Simulation summary

compound & symmetry & system & theory & PM-phase electronic gap within DMFT [eV] & largest long-time local moment (z component, paramagnetic DMFT) [μ_B] & highest DMFT-calculated instantaneous local moment along the quantization axis [μ_B] \\
\hline
CrO(PO$_{4}$) & Pnma & double counting: following, kelvin: 600 & PBEsol+DMFT at 600 K, paramagnetic & 0.8 & 1.00 & 1.81 \\
post-spinel NaMn$_{2}$O$_{4}$ & - & double counting: following, bands: pbesol, kelvin: 600 & PBEsol+DMFT at 600 K, paramagnetic & 1.5 & 3.88 & 3.97 \\
MnAlB$_{3}$O$_{7}$ & Cmme & double counting: following, bands: pbesol, kelvin: 600 & PBEsol+DMFT at 600 K, paramagnetic & 6.1 & 4.92 & 4.93 \\
NiGe(BO3)2 & R-3 & double counting: following, bands: pbesol, kelvin: 600 & PBEsol+DMFT at 600 K, paramagnetic & 5.3 & 1.89 & 1.92 \\